- MoPd7 [No. 69], Zn substitutional on Pd (ZnPd) (next to 2 Mo and 10 Pd), substitution level 1/28: r²SCAN substitution energy -0.56 eV
- Hf3TiS2Se6 [No. 156], Bi substitutional on Se (BiSe) (site 4 of 6), substitution level 1/18: r2SCAN+D3(BJ)-ATM+SOC (remark: doubtful: it includes the strain energy of another functional's geometry) substitution energy 2.94 eV
- NbNiSi [P4/nmm], Ga substituting for Si, 1 in 8: GGA-PBEsol substitution energy 1.26 eV
- Mg3Y4Ir [No. 123], Lu substitutional on Y (LuY) (14-fold site), substitution level 1/16: MS-B86bl (remark: doubtful: it includes the strain energy of another functional's geometry) substitution energy 0.13 eV